First-principles data

Formula, Symmetry, Case, Method, Result, experiment
TiCo5Bi, P3, -, DFT (r2SCAN), density 9.29 g/cm³; energy above competing phases 68 meV/atom; cohesive energy 4.42 eV/atom; states at Fermi level 0.45 per eV per atom, -
Li12Mo6O23(O2), P1, no spin, r2SCAN+rVV10, density 3.16 g/cm³; cohesive energy 5.18 eV/atom, -
Be5B12, R3m, -, SCAN, density 2.28 g/cm³; states at Fermi level 0.04 per eV per atom, -
CuSnOF7, P2_1/c, -, r2SCAN+rVV10, density 4.33 g/cm³; energy above competing phases 24 meV/atom; cohesive energy 3.66 eV/atom; states at Fermi level 0.34 per eV per atom, -
α-trigermanium tetranitride, -, -, DFT (r2SCAN), density 5.24 g/cm³; cohesive energy 4.56 eV/atom, density = 5.25 g/cm³ (α)
C3Sb4, R-3m, -, r2SCAN+rVV10, density 5.07 g/cm³; energy above competing phases 50 meV/atom; cohesive energy 4.85 eV/atom; states at Fermi level 0.08 per eV per atom, -
thorium monosilicide (ThSi), Pnma, -, DFT (r2SCAN), density 8.86 g/cm³; energy above competing phases -29 meV/atom; cohesive energy 6.02 eV/atom; states at Fermi level 0.55 per eV per atom, "density = 9.08 g/cm³ (FeB type, x-ray)"
CuTiO2(TeO3), P-1, -, r2SCAN+rVV10, density 5.08 g/cm³; energy above competing phases 114 meV/atom; cohesive energy 5.01 eV/atom, -
TaGe9, P21/c, -, DFT (r2SCAN), density 6.47 g/cm³; energy above competing phases 66 meV/atom; cohesive energy 4.29 eV/atom; states at Fermi level 0.11 per eV per atom, -
Ta3Mo4C3, I4/mmm, no spin, DFT (r2SCAN), density 12.28 g/cm³; cohesive energy 7.36 eV/atom; states at Fermi level 0.257 per eV per atom, -
TaCo3, P6_3/mmc, -, DFT (r2SCAN), density 12.46 g/cm³; states at Fermi level 0.599 per eV per atom, "TaCo3 (α, Cu3Au type, Pm-3m): density = 12.25 g/cm³ (X-ray density, metastable phase, X-ray diffraction)"
anhydrous calcium sulfate (CaSO4), Cm, -, DFT (r2SCAN), density 1.95 g/cm³; energy above competing phases 156 meV/atom; cohesive energy 4.97 eV/atom, "CaSO4 (Cmcm): cohesive energy = 2887.8 kJ/mol (298 K, enthalpy of atomisation at 298.15 K); CaSO4 (anhydrite, Cmcm): density = 2.98 g/cm³ (specific gravity)"
anatase TiO2, I41/amd, -, DFT (r2SCAN), density 3.88 g/cm³; energy above competing phases -151 meV/atom; cohesive energy 6.78 eV/atom, "density = 3.84 g/cm³ (anatase, specific gravity), cohesive energy = 6.5625 eV per atom (anatase, 0 K)"
Ho2CrO5, Pnma, -, r2SCANh, density 7.50 g/cm³, -
BiCoMn2O6, P2_1/c, -, r2SCAN+U+rVV10, density 7.03 g/cm³; energy above competing phases 62 meV/atom, -
half-Heusler LiMgBi, F-43m, -, r2SCAN+rVV10, density 5.18 g/cm³; energy above competing phases -78 meV/atom; cohesive energy 2.52 eV/atom, -
Co2FeRuS5, C2/m, -, r2SCAN+rVV10, density 5.34 g/cm³; energy above competing phases 145 meV/atom; cohesive energy 4.56 eV/atom, -
ZrNbMoS5, P3m1, -, r2SCAN+rVV10, density 4.90 g/cm³; energy above competing phases 183 meV/atom; cohesive energy 5.48 eV/atom; states at Fermi level 0.43 per eV per atom, -
MgScSbO5, P-1, -, r2SCAN+rVV10, density 4.95 g/cm³; energy above competing phases 49 meV/atom; cohesive energy 5.58 eV/atom, -
K2CrSe3, C2/c, -, r2SCAN+rVV10, density 3.60 g/cm³; energy above competing phases 88 meV/atom; cohesive energy 3.32 eV/atom, -
layered LiMoO2, R-3m, -, hybrid DFT (HSE06), density 6.38 g/cm³; energy above competing phases 132 meV/atom, -
ScTaMn4, R3m, -, DFT (r2SCAN), density 8.30 g/cm³; energy above competing phases 86 meV/atom; cohesive energy 4.18 eV/atom; states at Fermi level 0.55 per eV per atom, -
Ti2GaSi, Pmc2_1, -, DFT (r2SCAN), density 5.17 g/cm³; energy above competing phases 48 meV/atom; cohesive energy 4.86 eV/atom; states at Fermi level 0.59 per eV per atom, -
cotunnite HfO2, Pnma, -, DFT (r2SCAN), density 11.76 g/cm³; energy above competing phases 116 meV/atom; cohesive energy 7.70 eV/atom, "HfO2 (phase not stated): density = 10.108 g/cm³ (X-ray diffraction), cohesive energy = 7.98 eV per atom (atomization enthalpy at 298 K, from measured heats, thermochemical cycle)"
Ga5BiP4, P1, -, r2SCAN+rVV10, density 5.29 g/cm³; energy above competing phases 36 meV/atom; cohesive energy 3.56 eV/atom; states at Fermi level 0.08 per eV per atom, -
Eu3Hf3Sb4, C2/m, -, DFT (r2SCAN), density 8.42 g/cm³; energy above competing phases 115 meV/atom; cohesive energy 4.41 eV/atom; states at Fermi level 0.82 per eV per atom, -
Zn3MoO6, Pban, -, DFT (r2SCAN), density 5.32 g/cm³; energy above competing phases 114 meV/atom; cohesive energy 4.44 eV/atom, -
Cu3GaO6, Ibca, -, r2SCAN+U, density 5.97 g/cm³, -
ZrNbSi2, P4/mbm, -, DFT (r2SCAN), density 6.00 g/cm³; energy above competing phases 139 meV/atom; cohesive energy 6.09 eV/atom; states at Fermi level 0.44 per eV per atom, -
red copper oxide (Cu2O), Pn-3m, -, r2SCAN+U+rVV10, density 6.20 g/cm³; energy above competing phases -19 meV/atom, density = 6 g/cm³ (cubic)
TiIrO4, Pc, -, DFT (r2SCAN), density 7.94 g/cm³; energy above competing phases 63 meV/atom; cohesive energy 5.94 eV/atom, -
Hg2Zn3Te5, P3_221, -, r2SCAN+rVV10, density 7.46 g/cm³; energy above competing phases 101 meV/atom; cohesive energy 2.19 eV/atom, -